Computed values

At the DFT (r2SCAN) level, tetragonal LaMg2AuGe in No. 107 shows a La 5d partial density of states at the Fermi level per eV per La atom of 0.65, a La 4f partial density of states at the Fermi level per eV per La atom of 0.048, an Au 5d partial density of states at the Fermi level per eV per Au atom of 0.042, a Ge 4s partial density of states at the Fermi level per eV per Ge atom of 0.019 and a Ge 4p partial density of states at the Fermi level per eV per Ge atom of 0.13.

At the DFT (r2SCAN) level, hexagonal BaCaPt2 in No. 187 shows a volume-normalised absorption cross-section of a small spherical particle in water over 400–700 nm of 16 μm²/μm³ and a volume-normalised absorption cross-section of a small spherical particle in water over 700–1350 nm of 8.3 μm²/μm³.